At the r²SCAN level, tetragonal W4Mo5Cr (space group P4/mmm) shows a shear modulus of 134 GPa, a Young's modulus of 349 GPa, a Poisson ratio of 0.30, a density of 13.7 g/cm³, a hydrostatic bulk modulus of 290 GPa and a universal anisotropy index of 0.17. According to r2SCAN+rVV10, CdI2-type magnesium iodide has an electrons per atom (filled shells, I 5p) of 5.6 and a band centre from the valence band top (filled shells, I 5p) of -1.54 eV. According to r²SCAN, trigonal SrAgPdF6 (space group P-31c) has a mean spins with what they induce (Pd) of 0.99 μB. At the r2SCAN+rVV10 shifted to the HSE06 gap level, rhombohedral AgTaCl6 (space group R-3) shows a refractive index at 589 nm (across c) of 2.30 and a refractive index at 589 nm (along c) of 2.36. According to r2SCAN shifted to the HSE06 gap, tetragonal LiSr2NTe (space group P4/mmm) has a calculated onset above band gap of 0.03 eV, an onset of direct absorption at 10 per μm of 2.82 eV, a direct absorption at 589 nm of 2.4 per μm and an efficiency of an ideal solar cell 0.5 μm thick by direct absorption of 27.2 %. According to r2SCAN+rVV10, C13H14ClN3O2 (space group P21) has a nearest neighbours (H–O) of 0.97 Å, a nearest neighbours (C–H) of 1.08 Å, a nearest neighbours (N–N) of 1.13 Å, a nearest neighbours (C–O) of 1.22 Å, a nearest neighbours (C–C) of 1.39 Å and a nearest neighbours (C–Cl) of 1.74 Å. At the HSE level, MnGa2O4 (space group Fd-3m) shows a calculated least direct gap of 3.20 eV. According to r²SCAN, tetragonal Mn3Co (space group P4/mmm) has a field gradient Vzz (Co) of -1.01 ×10²¹ V/m², a field gradient's asymmetry (Co) of 0.00, a quadrupole coupling size (Co) of 10.2 MHz and a highest NQR line (Co) of 2.19 MHz. At the r²SCAN level, tetragonal Zr3RuRh2 (space group P4/mmm) shows an energy of formation of -0.77 eV per atom. According to r2SCAN+rVV10, trigonal Ge2As2Se5 (space group P-3m1) has a distance to the next valence band of 0.31 eV. According to r2SCAN+rVV10, K3TmY2S6 (space group C2/m) has an electron mass (along a) of 0.51 m_e, an electron mass (along b) of 0.51 m_e and an electron mass (normal to the ab plane) of 0.72 m_e. At the r²SCAN level, K2RuONCl5 (space group Pnma) shows an electrons per atom (filled shells, K 3p) of 6.0, a band centre from the valence band top (filled shells, K 3p) of -12.49 eV, an electrons per atom (filled shells, Ru 4d) of 6.3, a band centre from the valence band top (filled shells, Ru 4d) of -2.67 eV, an electrons per atom (filled shells, O 2p) of 3.9 and a band centre from the valence band top (filled shells, O 2p) of -7.19 eV. According to r2SCAN+rVV10, tetragonal MgHg2Cd2Se5 (space group I-4m2) has a gap slope with pressure of 34.0 meV/GPa, a calculated gap slope with log volume of -1.80 eV, a calculated least direct gap slope with log volume of -1.80 eV and a hydrostatic bulk modulus of 53.0 GPa. According to r²SCAN, orthorhombic CrRh2Pt3 (space group Fddd) has a net moment of 0.00 μB per atom. According to r2SCAN+rVV10, rhombohedral Na2ScGaBr6 (space group R3) has a mean Bader basin volume (Na) of 9.6 Å³, a mean Bader basin volume (Sc) of 10.5 Å³, a mean Bader basin volume (Ga) of 23.8 Å³ and a mean Bader basin volume (Br) of 39.9 Å³. At the r²SCAN level, CrFeNi2 (space group P4/mmm) shows a site moments (Cr) of 2.83 μB, a site moments (Fe) of -2.89 μB and a site moments (Ni) of -0.09 μB. At the r2SCAN+U level, monoclinic CuFeCm2O6 (space group P21/c) shows a hole mass (at 9° from the normal to the ab plane) of 1.7 m_e, a hole mass (at 9° from a) of 2.4 m_e and a hole mass (along b) of 2.6 m_e. According to r²SCAN, Y3MgFe8 (space group R3m) has a site moments (Mg) of -0.20 μB. According to r2SCAN+rVV10, orthorhombic Ba2Ag3Te4 (space group Cmce) has a plasma frequency of 2.78 eV, a rms Fermi velocity of 11.5 ×10⁵ m/s, a resistivity times mean free path of 73.2 ×10⁻¹⁶ Ω m², a lowest plasma frequency of 0.16 eV, a highest plasma frequency of 4.77 eV and a resistivity times mean free path along best axis of 24.7 ×10⁻¹⁶ Ω m². At the r²SCAN level, tetragonal ScZrInAl (space group P4mm) shows a bulk modulus of 88 GPa. According to r2SCAN+rVV10, monoclinic Sc5HfSb6 (space group C2/m) has an elastic constant (C46) of 22.7 GPa. According to r2SCAN shifted to the HSE06 gap, KNaC2 (space group Pnma) has an onset of direct absorption at 1 per μm of 5.60 eV, a calculated onset above band gap of 0.13 eV, an onset of direct absorption at 10 per μm of 6.06 eV, a direct absorption at 589 nm of 0.00 per μm and an efficiency of an ideal solar cell 0.5 μm thick by direct absorption of 0.0 %. According to r²SCAN, KPb2OsO6 (space group P21/c) has a field gradient Vzz (K) of -3.76 ×10²¹ V/m², a field gradient's asymmetry (K) of 0.60, a quadrupole coupling size (K) of 5.48 MHz, a highest NQR line (K) of 2.90 MHz, a field gradient Vzz (Pb) of 7.37 ×10²¹ V/m² and a field gradient's asymmetry (Pb) of 1. At the r²SCAN level, orthorhombic BaPd2Ga2Al (space group Cmcm) shows a bulk modulus of 88 GPa. According to r²SCAN, rhombohedral InCrSe2 (space group R-3m) has a net moment of 0.00 μB per atom. At the r²SCAN level, cubic La4CuAl3O12 (space group Im-3m) shows a bulk over shear modulus of 1.54, a longitudinal sound speed of 7.56 km/s, a transverse sound speed of 4.46 km/s, a mean sound speed of 4.94 km/s, a Debye temperature of 661 K and a minimum lattice thermal conductivity of 1.9 W/(m K). According to r²SCAN, orthorhombic MgRhGe (space group Pnma) has a width of hyperbolic range of 0.00 eV and a mean interband ε2 from 800 to 2500 nm of 26. According to r2SCAN+rVV10, CsTl2OsCl8 (space group P2/m) has a mean electron mass of 4.30 electron masses. At the r2SCAN+U level, tetragonal CuFeCrO4 (space group P4122) shows a nearest neighbours (Fe–O) of 1.86 Å, a nearest neighbours (Cr–O) of 1.94 Å and a nearest neighbours (Cu–O) of 1.98 Å. At the r²SCAN level, tetragonal rubidium calcium tantalate (space group P4/mmm) shows a gap slope with pressure of 1.0 meV/GPa, a calculated gap slope with log volume of -0.10 eV and a hydrostatic bulk modulus of 94.6 GPa. At the r2SCAN+U level, monoclinic Sr3Ca5Mn7FeO24 (space group Cm) shows an electrons per atom (filled shells, Mn 3d) of 4.8, a band centre from the Fermi level (filled shells, Mn 3d) of -4.26 eV, an electrons per atom (filled shells, Fe 3d) of 5.6, a band centre from the Fermi level (filled shells, Fe 3d) of -5.80 eV, an electrons per atom (filled shells, O 2p) of 5.1 and a band centre from the Fermi level (filled shells, O 2p) of -2.58 eV. According to r²SCAN, Li2SnSiS4 (space group Cm) has an energy above hull of 13 meV/atom, a cohesive energy of 3.88 eV/atom, a density of 2.85 g/cm³ and a formation energy with spin-orbit coupling of -1.011 eV/atom.